DFT results

antiperovskite Mn3AgN in Pm-3m by DFT (r2SCAN) => density 7.31 g/cm³, energy above competing phases -12 meV/atom, cohesive energy 3.79 eV/atom, states at Fermi level 0.25 per eV per atom
triclinic CaGa2WTe6 in P1, #1 by DFT (r2SCAN) => density 5.84 g/cm³, energy above competing phases 77 meV/atom, cohesive energy 3.48 eV/atom, states at Fermi level 0.15 per eV per atom
monoclinic LaYCrO6 in Pc, #7 by DFT (r2SCAN) => density 4.97 g/cm³, energy above competing phases 19 meV/atom, cohesive energy 6.18 eV/atom
orthorhombic MgAl2SiO6 in P212121, #19 by DFT (r2SCAN) => density 3.37 g/cm³, energy above competing phases 24 meV/atom, cohesive energy 6.23 eV/atom
trigonal CoAlCrBSe6 in P3, #143 by r2SCAN+rVV10 => density 5.09 g/cm³, energy above competing phases 78 meV/atom, cohesive energy 4.05 eV/atom, states at Fermi level 0.26 per eV per atom
triclinic TiCO3 in P-1, #2 by r2SCAN+U+rVV10 => density 3.19 g/cm³, energy above competing phases 54 meV/atom, states at Fermi level 0.00 per eV per atom
MnFeSi5 in Cmmm by DFT (r2SCAN) => density 4.56 g/cm³, energy above competing phases 71 meV/atom, cohesive energy 4.61 eV/atom, states at Fermi level 0.20 per eV per atom
monoclinic TiSnO2 in P21, #4 by r2SCAN+U+rVV10 => density 4.97 g/cm³, energy above competing phases 69 meV/atom
Fe4Co3Al14 in P4/mnc by DFT (r2SCAN) => density 4.50 g/cm³, cohesive energy 4.24 eV/atom, states at Fermi level 0.311 per eV per atom
hexagonal CaPtH6 in P63mc, #186 by DFT (r2SCAN) => density 4.45 g/cm³, energy above competing phases -26 meV/atom, cohesive energy 3.19 eV/atom
orthorhombic TiCu3Si3 in Pmn21, #31 by DFT (r2SCAN) => density 5.70 g/cm³, energy above competing phases 223 meV/atom, cohesive energy 4.39 eV/atom, states at Fermi level 0.33 per eV per atom
hexagonal Co3SnSi in P-6m2, #187 by DFT (r2SCAN) => density 7.89 g/cm³, energy above competing phases 122 meV/atom, cohesive energy 4.49 eV/atom, states at Fermi level 0.29 per eV per atom